First-principles data

- ZnZr2N (space group R-3m): DFT (PBEsol) formation energy per atom -1.07 eV/atom
- Sc6O (space group P-31m): DFT (PBEsol) formation energy per atom -0.87 eV/atom
- CuIn2 (space group P4/nmm): r2SCAN+SOC (remark: doubtful: it includes the strain energy of another functional's geometry) formation energy per atom 0.05 eV/atom
- sodium lutetium sulfide (NaLuS2) (space group R-3m): HSE06 hybrid DFT (remark: doubtful: it includes the strain energy of another functional's geometry) formation energy per atom -2.00 eV/atom
- Hf2TiRh3Ni2B (space group Amm2): WC (remark: doubtful: it includes the strain energy of another functional's geometry) formation energy per atom -0.76 eV/atom
- VNbC (space group P2_1/m): r2SCAN+SOC formation energy per atom -0.54 eV/atom
- Sn2HfC3 (space group P3m1): rev-vdW-DF2 formation energy per atom 0.49 eV/atom
- Sc2In2YN5 (space group C2/m): PET-OMat-S (machine-learned potential) formation energy per atom -1.01 eV/atom
- Pt3P2 (space group P-4m2): HSE06 hybrid DFT formation energy per atom -0.36 eV/atom
- TlMgScCl6 (space group P312): DFT (PBEsol) formation energy per atom -1.86 eV/atom
- GaB3P4 (space group Cm): RPA@r2SCAN formation energy per atom -0.30 eV/atom
- ZrGe (space group Fm-3m): DFT (PBEsol) formation energy per atom -0.81 eV/atom